compound	symmetry	system	functional	result
HgGa4Sb4Se	R3m	Zn substituting for Ga (site 4 of 4), 1 in 16	DFT-r2SCAN	a-axis length 4.329 angstrom; lattice constant c 53.34 angstrom; doped-site bond distance d_avg, averaged over the 4 nearest neighbours 2.619 angstrom; per-atom volume change ΔV/V0 -0.313 %
LiCd2GaS4	I-42m	-	DFT-PBEsol	a-axis length 5.723 angstrom; lattice constant c 10.92 angstrom; density ρ 3.989 g/cc; mean nearest-neighbour distance 2.373 angstrom; average distance from S to its 4 nearest neighbors 2.444 angstrom
Au4Cu5	I4/mmm	-	DFT-PBEsol	a-axis length 8.087 angstrom; lattice constant c 3.828 angstrom
HfNbV2C4	R3m	boron substituting for carbon (site 8 of 8), 12.5% B doping	DFT-r2SCAN	a-axis length 3.108 angstrom; lattice constant c 60.23 angstrom; doped-site bond distance d_avg, averaged over the 6 nearest neighbours 2.211 angstrom; per-atom volume change ΔV/V0 1.036 %
Ra2TeH2	I4/mmm	-	DFT-HSE06	a-axis length 4.499 angstrom; lattice constant c 14.46 angstrom; density ρ 6.600 g/cc; mean nearest-neighbour distance 2.957 angstrom; minimum nearest-neighbour distance 2.753 angstrom
W2Ru5Co	Amm2	-	DFT-r2SCAN	a-axis length 4.292 angstrom; length of lattice vector b 5.423 angstrom; lattice constant c 9.373 angstrom
Zn3S2Se	Pm	lithium substituting for zinc (site 6 of 6), 1/12 substitution	DFT-r2SCAN	a-axis length 6.755 angstrom; length of lattice vector b 3.829 angstrom; lattice constant c 9.519 angstrom; doped-site bond distance d_avg, averaged over the 4 nearest neighbours 2.392 angstrom; per-atom volume change ΔV/V0 -0.289 %
KNa2AsI6	R3	-	DFT-r2SCAN	a-axis length 7.966 angstrom; lattice constant c 21.81 angstrom
Ti5Ru4Pd	P4/mmm	-	DFT-r2SCAN	a-axis length 3.083 angstrom; lattice constant c 15.41 angstrom
SnHgS2	P3m1	bismuth substituting for sulfur (site 1 of 2), 1/18 substitution	DFT-r2SCAN	a-axis length 3.682 angstrom; lattice constant c 9.610 angstrom; doped-site bond distance d_avg, averaged over the 3 nearest neighbours 2.944 angstrom; per-atom volume change ΔV/V0 0.435 %
clinopyroxene MgGeO3	C2/c	Si substituting for Ge, 1 in 8	DFT-HSE06	a-axis length 9.596 angstrom; length of lattice vector b 8.952 angstrom; lattice constant c 5.145 angstrom; doped-site bond distance d_avg, averaged over the 4 nearest neighbours 1.646 angstrom; per-atom volume change ΔV/V0 -0.845 %
ZnInF5	C2/c	selenium substituting for fluorine (site 1 of 3), 1/20 substitution	DFT-HSE06	a-axis length 8.922 angstrom; length of lattice vector b 6.526 angstrom; lattice constant c 7.914 angstrom; doped-site bond distance d_avg, averaged over the 3 nearest neighbours 2.524 angstrom; per-atom volume change ΔV/V0 7.708 %